wolframite-type MgMoO4 (P2/c), Pd substituting for Mg, 1 in 4
functional: OFR2
remark: doubtful: it includes the strain energy of another functional's geometry
ΔE_sub: 5.91 eV